Task: estimate the LDA on r2SCAN+rVV10 geometries result for a free-standing (111) film of 5 cation layers cut from polar orthorhombic (Pca21) ZrO2 (polar axis c, with 2 × (F⁻ added on the positive face and O replaced by F on the negative face) per 46 Å² cell) (remark: not checked against measurements; includes the effect of the field from its faces' net charge).
Answer: area-normalized excess energy ΔE/2A (average of both faces, relative to the crystal and free HF and H2O at 0 K) 0.440 J m⁻², ΔE vs. bulk m-phase (P21/c) and free HF and H2O at 0 K 165.7 meV per cation and reaction energy per pair of surface charges added to the bare film, consuming HF and releasing H2O (negative = favorable) -3.125 eV

Q: What does PBEsol on r2SCAN+rVV10 geometries give for an isolated slab with 6 metal-atom layers built from bulk ferroelectric Pca21 HfO2 in the (001) orientation (ε_biaxial = -1.5%, bare slab, polar axis ∥ [001], +/− faces defined by as-cut P) (remark: not checked against measurements; the film left that phase as it relaxed, and what it became depends on the search)?
A: The (E_slab − N·E_bulk)/(2A), with E_bulk at the same strain as the slab is 1.495 J m⁻², the energy above the unstrained bulk P21/c phase is 479.3 meV per cation and the vacuum level offset ΔE_vac (positive polar face minus negative polar face) is 0.00 eV.

Task: estimate the one-shot HSE06 on r2SCAN+rVV10 orbitals and geometries result for an isolated slab with 4 metal-atom layers built from bulk ferroelectric Pca21 Hf0.5Zr0.5O2 in the (001) orientation (clean slab, polar axis along c, alternating Hf/Zr layers, in-plane lattice constants optimized, areas and face polarity labels taken from the as-cut slab) (remark: not checked against measurements; the film left that phase as it relaxed, and what it became depends on the search).
Answer: slab energy in excess of the bulk crystal divided by the total area of both surfaces 0.778 J m⁻² and ΔE_tot w.r.t. the bulk P21/c phase 387.6 meV per cation

Q: What does r2SCAN on r2SCAN+rVV10 geometries give for a free-standing (0001) film of 4 cation layers cut from wurtzite (P63mc) AlN (bare, faces named by its polarization as cut) (remark: not checked against measurements; the film left that phase as it relaxed, and what it became depends on the search)?
A: The slab energy in excess of the bulk crystal divided by the total area of both surfaces is 2.302 J m⁻², the E − E_bulk(wurtzite, P63mc) is 598.4 meV per cation and the vacuum level offset ΔE_vac (positive polar face minus negative polar face) is -0.02 eV.